DFT results

According to r2SCAN+U, Na5Li4Ti5O14 (space group P1) has a formation energy of -2.75 eV per atom.